DFT results

Al4GaBP6 (Cm); GFN1-xTB (tight binding); average volume per atom: 19.9 Å³/atom
MoNb2Zr (P4/mmm), (1 1 0) surface plane, 9.1 Å film; GGA-PBEsol; surface energy: 2.16 J/m^2
AlRhCa2 (R3m), (11-20) surface plane, 6.3 Å film; r²SCAN (remark: doubtful); electronic density of states near the Fermi level (within about 0.2 eV): 0.798 states/eV per atom
ZrTi3N2 (Amm2), neutral Ti-on-Zr antisite, 24-atom cell; AM05; electronic density of states near the Fermi level (within about 0.4 eV): 0.553 states/eV per atom
CaIn5O8 (F-43m), Pb substituting for In (4-fold site), 1 in 20; PET-MAD-S 1.6 (machine-learned potential); ΔE_sub: -0.64 eV
AgBaSeF (P4/nmm), (1 0 0) surface plane, 8.6 Å film; optPBE-vdW; conduction band minimum below the vacuum level: 2.89 eV
Fe2P2O7, thin (010)-oriented layer, about 12 Å thick, with Cr for the outermost Fe; GGA-PBEsol; magnetic moment: 0.71 Bohr magnetons per atom
CrIr2Rh (Ama2), (100) surface, 8.5 Å film; MS-B86bl; electronic density of states near the Fermi level (within about 0.2 eV): 1.086 states/eV per atom; spin polarisation near the Fermi level: 21.53 %; largest local magnetic moment (spin contribution): 2.916 μ_B
ScBa2AsO6 (Fm-3m); optB88-vdW; calculated largest eigenvalue gap in the neighborhood of the Fermi level: 2.845 eV; calculated energy gap between occupied and unoccupied states: 2.845 eV
α-Mg2C3, Zn incorporated on the C sublattice (2-fold site), 1 in 24; N12; ΔE_sub: 4.96 eV
LaCuCoP2 (I-4m2), Lu substituting for La, 1 in 5; PBEsol+DMFT; highest long-lived on-site d-electron moment in the paramagnetic (PM) phase: 0.197 μ_B; largest unscreened (instantaneous) d-shell local moment: 1.367 μ_B
ZnPd2Y3 (P-3m1), (10-10) surface plane, 4.3 Å film; GGA-PBEsol; vacuum work function: 3.08 eV